Simulation summary

Fe1 Pd3 Zr2 (R3̄m, rhombohedral) by EAM (force field) => isotropic shear modulus μ (Hill approximation) 59.87 GPa, isotropic Young's modulus in the Voigt–Reuss–Hill (VRH) scheme 163.4 GPa, single-crystal elastic constant C11 304.9 GPa, single-crystal elastic constant C12 169.6 GPa, single-crystal elastic constant C13 151.7 GPa, single-crystal elastic constant C33 267.5 GPa
Ge1 Pd1 W1 (P6̄2m, hexagonal) by LDA => enthalpy of formation 0.03 eV/atom
ordered VCl₁.₅Br₁.₅, sheet, on the lattice of Ti2Cl3Br3 by HSE06 => largest on-site spin moment 1.766 μB
O5 Ta1 V1 (I4mm, tetragonal) by LDA (remark: doubtful: it includes the strain energy of another functional's geometry) => enthalpy of formation -2.66 eV/atom
In4Ga3As3Sb4 (Cm) by r2SCAN (remark: doubtful: the gap is so narrow that the bands may be crossed or inverted) => computed Eg (direct) 0.023 eV
Fe1 Ni2 Si1 (Fm3̄m, cubic), on the lattice of Ru2FeSi by r2SCAN (remark: without LO-TO splitting) => highest Γ-point phonon frequency 205 cm-1
ordered CdS₀.₄Se₀.₄Te₀.₂ (I4̄m2, tetragonal) by PBEsol => unit-cell parameter a 4.300 angstrom, lattice constant c 30.19 angstrom, crystal density 5.425 g/cm³, average nearest-neighbor distance ⟨dNN⟩ 2.599 angstrom, distance from sulfur to the closest atom in its first coordination shell 2.551 angstrom, maximum first-shell bond length around sulfur 2.556 angstrom
Mo2 Re1 S8 W1 (Cm, monoclinic), -3% uniaxial strain along [010] by optB88-vdW => DOS within ~0.4 eV of EF 0.215 states/eV per atom